Simulation summary

transition-state theory on r2SCAN+rVV10 gives the reaction Si-C + HBr → Si-Br + H-C of one molecule with one Si-C bond in hydrogenated amorphous SiCN with 39 atomic percent hydrogen (simulated as Si36N22C28H54) (one typical bond, r = 1.87 Å, θ(Si–C–X) = 105°/113°/117°, nearest neighbors of attacked Si: 1 N and 3 C, of leaving C: 2 H and 2 Si) (remark: not checked against measurements; the glass is a bond-switching model; other bonds change too; the highest of 2 saddles; no tunnelling or back reaction) a log10 of the frequency factor in s⁻¹ at 900 °C, zero-point term included of 11.2.
transition-state theory on r2SCAN+rVV10 gives the reaction Si-C + NH3 → Si-NH2 + H-C of one molecule with one Si-C bond in amorphous SiOCN (hydrogen content 11 at.%, cell composition Si40O40N18C10H14) (one representative bond, r = 1.88 Å, attacked atom Si (neighbors O ×2, N ×1, C ×1), leaving atom C (neighbors H ×2, Si ×2, angles to the bond 106°/106°/129°)) (remark: not checked against measurements; the glass is a bond-switching model; no tunnelling or back reaction) a log10 of the frequency factor in s⁻¹ at 900 °C, zero-point term included of 12.8.
transition-state theory on r2SCAN+rVV10 gives the reaction Si-CH3 + H2O → Si-OH + CH4 of one molecule with one Si-CH3 bond in porous organosilicate glass (SiCOH) with a CH3:Si ratio of 2:3 (Si27C18O45H54 model) (attack at the Si of one SiO3C1 unit, 1.83 Å bond picked for low saddle-point energy, leaving C attached to 3 H and 1 Si at 110°, 110° and 112° to this bond) (remark: not checked against measurements; the glass is a bond-switching model; no tunnelling or back reaction) a log10 of the frequency factor in s⁻¹ at 900 °C, zero-point term included of 11.0.
transition-state theory on r2SCAN+rVV10 gives the reaction Si-O + H2S → Si-SH + H-O of one molecule with one Si-O bond in amorphous phase of SiO2 (single 1.63 Å bond picked for low TS energy, attacked Si 4-fold coordinated by O, leaving O 2-fold coordinated by Si, bond angle at that O 117°) (remark: not checked against measurements; a learned potential made the glass; no tunnelling or back reaction) a log10 of the frequency factor in s⁻¹ at 900 °C, zero-point term included of 12.8.